DFT results

Ca8Y (space group I4/mmm) by r2SCAN+rVV10 => largest atomic moment 0.58 μB, magnetisation 0.00 T, size of the spin polarisation at Fermi level 0.00 %, lead of parallel spins over the best other order -29 meV per magnetic atom
CdZnGe2As4 (space group I-4) by the study of doping limits (r2SCAN+rVV10, against HSE06's band edges) => n-type doping limit below the conduction-band bottom -0.15 eV, p-type doping limit above the valence-band top -0.11 eV, lower doping limit -0.15 eV
CaMg4Zn (space group Pmma) by DFT-r2SCAN => shear modulus 20 GPa, Young's modulus 50 GPa
Ba2MgTeO6 (111) surface (space group Fm-3m) by r2SCAN+rVV10 => surface energy 1.42 J/m2
K2SnSe3 (space group P2_1/c) by DFT-HSE06 => magnetic moment 0.00 μB/atom
Tl3TaSe4 (space group I-43m) by DFT-r2SCAN => shear modulus 7 GPa, Young's modulus 18 GPa
MgNiGe2O6 (space group C2/c), neutral O vacancy, O-rich by r2SCAN+U => formation energy 3.74 eV
La3FeBr3 (space group P2_1/m) by r2SCAN+rVV10 => largest atomic moment 0.80 μB, magnetisation 0.00 T, lead of parallel spins over the best other order -45 meV per magnetic atom
stannite Cu2ZnSiTe4 (space group I-42m) by TASK => computed excess of the least direct gap over the band gap in TASK 0.12 eV
NH4SnBr3 (space group Pna2_1), non-spin-polarized by r2SCAN+rVV10 => density 3.76 g/cm³, cohesive energy 3.13 eV/atom
Mn5GeSi2 (space group Amm2), (010) surface by r2SCAN+rVV10 => work function 4.83 eV
Zn2SiS4 (112) surface (space group I-42m) by DFT-r2SCAN (remark: from the mean of two faces 0.8 eV apart) => semilocal ionisation energy 7.54 eV, semilocal electron affinity 4.11 eV
Mg3Cd2Se5 (space group I-4m2) by r2SCAN+rVV10 => volume 26.9 Å³/atom
HfZr7 (space group P-6m2) by DFT-r2SCAN => shear modulus 44 GPa, Young's modulus 114 GPa
GaAl2Te3 (space group C2/m) by DFT-r2SCAN => electronic permittivity by r2SCAN 7.47
WNiP8 (space group P-31c), (0001) surface by DFT-r2SCAN (remark: on (0001), S next to Ni, H to P) => barrier to splitting adsorbed H2S in r2SCAN 0.28 eV, energy of H2S's fragments side by side in r2SCAN -1.13 eV, transition-state energy for splitting H2S in r2SCAN -0.69 eV
CsBe4(BO3)3 (space group Pnma) by derived from the study of a defect (r2SCAN, against HSE06's band edges), and from the study of self-trapping (r2SCAN, with the carrier's self-interaction removed) => cost of replacing a hole by a proton -0.76 eV
La5Nb2O12 (space group C2/m) by DFT-r2SCAN => shear modulus 56 GPa, Young's modulus 148 GPa
chalcopyrite CuGaTe2 (110) surface (space group I-42d) by DFT-r2SCAN => adsorption energy of whole CH4 in r2SCAN -0.08 eV
BaCu2Zn3 (530) surface (space group Cmcm) by r2SCAN+rVV10 (remark: perhaps lowered by a distortion) => surface energy 1.02 J/m2
Zr3GeO8 (space group I-42m) by DFT-r2SCAN => mean surface energy of the equilibrium shape 1.545 J/m², share of the equilibrium shape on its main form of face 36 %, flatness of the equilibrium shape 1.12, elongation of the equilibrium shape 1, sphericity of the equilibrium shape 0.96, formation energy of a 5 nm particle -3.137 eV per atom
TiCo6P4 (space group P-6m2) by DFT-r2SCAN => magnetic moment 0.36 μB/atom
K2NiF4-type La2NiO4 by DFT-r2SCAN => elongation of the equilibrium shape 1.27, flatness of the equilibrium shape 1, share of the equilibrium shape on its main form of face 41 %, mean surface energy of the equilibrium shape 1.07 J/m², formation energy of a 5 nm particle -2.852 eV per atom, sphericity of the equilibrium shape 0.94
CoPt7 (space group Fm-3m) by DFT-r2SCAN => volume 14.9 Å³/atom